DFT results

Compound, Symmetry, Method, Lowest direct bandgap relative to the fundamental bandgap (one-shot GW with spin-orbit interaction) [eV]
AlSiTe3, "P-31m, #162", G0W0@r2SCAN (with r2SCAN's spin-orbit coupling added), 0.17
NaInTe2, "I4/mcm, #140", G0W0@r2SCAN (with r2SCAN's spin-orbit coupling added), 0.27